DFT (PBE) predicts that Ti$_2$Mg$_3$B$_{10}$ (P6/mmm, no. 191) has a mass per unit volume of 3.32 g/cm³, an E$_{coh}$ of 5.65 eV per atom and a N(E$_F$) of 0.16 per eV per atom.